Calculations on MgHg4Se5 (space group R3m) (using the MgCd4Se5 cell parameters) with r2SCAN yield an average nearest-neighbor distance ⟨dNN⟩ of 2.630 Å and a mean distance between the mercury site and the 4 closest atoms of 2.656 Å.

Calculations on Ga4C3 (space group R-3m) (+1.6% biaxial strain in the (0001) plane, other dimensions held) with HSE06 yield an average nearest-neighbor distance ⟨dNN⟩ of 2.025 Å, a minimum first-shell distance around Ga of 1.986 Å and a longest center-to-vertex distance in the Ga coordination polyhedron of 2.226 Å.

With r2SCAN, we obtain for A15 Ta3Au (space group Pm-3n) (uniaxially strained by +1% along [001], zero transverse strain) an average nearest-neighbor distance ⟨dNN⟩ of 2.686 Å, a minimum first-shell distance around Au of 2.914 Å and a longest center-to-vertex distance in the Au coordination polyhedron of 2.935 Å.

With rVV10, we obtain for Sn2PbGeSe8 (space group P2/m) (strained +3% in shear between [100] and [010]) an average nearest-neighbor distance ⟨dNN⟩ of 2.794 Å, a minimum first-shell distance around Sn of 2.778 Å and a longest center-to-vertex distance in the Sn coordination polyhedron of 2.881 Å.